NbPtMgO$_6$ [P4$_2$nm] by r²SCAN -> density 6.74 g cm⁻³